DFT results

intermetallic Au$_2$InBi$_2$ (P6$_3$/mmc) / r2SCAN+rVV10 / unsigned quadrupole coupling constant (QCC) of Bi 109 MHz / max. NQR freq. (Bi) 18.2 MHz
CsKS$_2$SeSn (C2/m) / r2SCAN+rVV10 / unsigned quadrupole coupling constant (QCC) of K 0.864 MHz / max. NQR freq. (K) 0.445 MHz / tin electric field gradient (V$_{zz}$) -13.6 ×10²¹ V/m² / electric field gradient asymmetry η at the tin nucleus 0.95 / selenium electric field gradient (V$_{zz}$) 38.6 ×10²¹ V/m² / electric field gradient asymmetry η at the selenium nucleus 0.11
Hf$_2$S (hafnium sulfide) (P6$_3$/mmc) / r²SCAN / unsigned quadrupole coupling constant (QCC) of S 3.29 MHz / max. NQR freq. (S) 1.64 MHz
CuHPO4 (R-3) / r2SCAN+U / unsigned quadrupole coupling constant (QCC) of H 0.224 MHz / max. NQR freq. (H) 0.175 MHz / phosphorus electric field gradient (V$_{zz}$) -1.78 ×10²¹ V/m² / electric field gradient asymmetry η at the phosphorus nucleus 0.65
intermetallic La$_2$Ni$_3$PdSn$_4$ (P$\bar{4}$m2) / r²SCAN / unsigned quadrupole coupling constant (QCC) of Pd 27.2 MHz / max. NQR freq. (Pd) 8.15 MHz
intermetallic MnCoRh$_2$ (P4/mmm) / r²SCAN / unsigned quadrupole coupling constant (QCC) of Co 14.7 MHz / max. NQR freq. (Co) 3.14 MHz / rhodium electric field gradient (V$_{zz}$) 1.51 ×10²¹ V/m² / electric field gradient asymmetry η at the rhodium nucleus 0.22
Tl$_2$CdZnF$_6$ (thallium cadmium zinc fluoride) (P4/mmm) / r²SCAN / unsigned quadrupole coupling constant (QCC) of Zn 17.9 MHz / max. NQR freq. (Zn) 5.37 MHz
Al$_2$TiCl$_8$ (aluminum titanium chloride) (P2$_1$/c) / r2SCAN+U+rVV10 / unsigned quadrupole coupling constant (QCC) of Ti 34.3 MHz / max. NQR freq. (Ti) 7.19 MHz
BaBi$_2$Sb (barium bismuth antimonide) (P4/mmm) / r2SCAN+rVV10 / unsigned quadrupole coupling constant (QCC) of Bi 589 MHz / max. NQR freq. (Bi) 98.1 MHz / antimony electric field gradient (V$_{zz}$) 30.8 ×10²¹ V/m² / electric field gradient asymmetry η at the antimony nucleus 0.00 / unsigned quadrupole coupling constant (QCC) of Sb 405 MHz / max. NQR freq. (Sb) 122 MHz
AsHfSe (Immm) / r²SCAN / unsigned quadrupole coupling constant (QCC) of As 163 MHz / max. NQR freq. (As) 83.5 MHz / selenium electric field gradient (V$_{zz}$) -2.46 ×10²¹ V/m² / electric field gradient asymmetry η at the selenium nucleus 0.83
intermetallic Y$_3$MgRu (Fmmm) / r²SCAN / unsigned quadrupole coupling constant (QCC) of Ru 123 MHz / max. NQR freq. (Ru) 33.6 MHz
BaPtIn2Sn (I4mm) / r²SCAN / unsigned quadrupole coupling constant (QCC) of In 268 MHz / max. NQR freq. (In) 44.0 MHz / tin electric field gradient (V$_{zz}$) -3.39 ×10²¹ V/m² / electric field gradient asymmetry η at the tin nucleus 0.00